We ran PET-OMat-S (machine-learned potential) on orthorhombic V3PbC (Cmcm) and found that its cell volume per atom is 14.5 Å³ per atom.
We ran SevenNet-0 (machine-learned potential) on TiNi4Al5 (P4/mmm) (-1% biaxial strain in the (001) plane) and found that its cell volume per atom is 12.8 Å³ per atom.
When orthorhombic Y2HfO5 (Cmcm) (+1.2% equibiaxial strain in (001)) is calculated with r2SCAN, the cell volume per atom is 15.7 Å³ per atom.
When tetragonal ZrPd5Ag2 (I4/mmm) is calculated with EAM (force field), the cell volume per atom is 16.5 Å³ per atom.